formula, space group, method, calculated Eg (direct) [eV]
Be2CuGaSe4, I-42m, hybrid DFT (HSE06), 2.813
Ca2LaTaO6, R-3, DFT (PBEsol), 4.052